Task: estimate the LDA result for Sb on the Ge site (Sb_Ge) (site 4 of 5) in Ge7 Pb1 (Pmm2, No. 25) (substituted fraction x = 1/28).
Answer: average DOS within approximately ±0.4 eV of the Fermi level 0.141 states/eV per atom

Task: estimate the PBE result for a neutral vacancy on the Al sublattice (V_Al) in Al2 Mg1 (I4/mmm, No. 139) (calculated in a cell of 27 atoms).
Answer: average DOS within approximately ±0.4 eV of the Fermi level 0.433 states/eV per atom

Task: estimate the PBEsol result for Fe1 In4 Mn1 O8 (F-43m, No. 216) (remark: not the ground state; doubtful).
Answer: average DOS within approximately ±0.4 eV of the Fermi level 0.232 states/eV per atom and DOS spin polarization near E_F -89.87 %

Task: estimate the r2SCAN result for Pd on the Pt site (Pd_Pt) in Al2 Co1 Pt1 (P4/mmm, No. 123) (with 25% palladium).
Answer: average DOS within approximately ±0.4 eV of the Fermi level 0.290 states/eV per atom, DOS spin polarization near E_F 20.24 %, total spin moment per cell 3.494 Bohr magnetons and largest on-site spin moment 1.014 Bohr magnetons

Task: estimate the SCAN result for SnSi5Ge2C4 (Pm).
Answer: average DOS within approximately ±0.4 eV of the Fermi level 0.181 states/eV per atom

Task: estimate the PBE result for a neutral vacancy on the Sn sublattice (V_Sn) in ordered Sn0.125Ge0.875 (P-43m, No. 215) (calculated in a cell of 32 atoms).
Answer: average DOS within approximately ±0.4 eV of the Fermi level 0.261 states/eV per atom

Task: estimate the PBE result for Ga on the Ge site (Ga_Ge) in PtGe2 (platinum digermanide) (Pnnm, No. 58) (12.5% Ga doping, +1% biaxial strain in the (100) plane).
Answer: average DOS within approximately ±0.4 eV of the Fermi level 0.445 states/eV per atom

Task: estimate the PBEsol result for EuAl2 (Fd-3m).
Answer: average DOS within approximately ±0.4 eV of the Fermi level 1.341 states/eV per atom, DOS spin polarization near E_F 66.17 % and largest on-site spin moment 6.524 Bohr magnetons